Computed values

MgPt6Sn [P4/mmm]
functional: LDA
electronic DOS in a window of about ±0.4 eV centered on the Fermi energy: 0.620 states/eV per atom

trigonal Zr$_{6}$RuTe$_{2}$ [P31m], neutral ruthenium antisite on the zirconium site (14-fold site), 27-atom cell
functional: PBEsol
electronic DOS in a window of about ±0.4 eV centered on the Fermi energy: 0.805 states/eV per atom

monoclinic Sr$_{5}$Ga$_{9}$ [C2/m]
functional: r²SCAN-L
electronic DOS in a window of about ±0.4 eV centered on the Fermi energy: 0.360 states/eV per atom

orthorhombic MnSn$_{2}$SbO$_{8}$ [Cmmm], aluminum dopant on a tin site, 1 in 4
functional: LDA
electronic DOS in a window of about ±0.4 eV centered on the Fermi energy: 0.151 states/eV per atom
degree of spin polarisation around E$_{F}$: 11.43 %
net spin magnetic moment per cell: 6.537 μ_B
largest on-site spin moment: 3.315 μ_B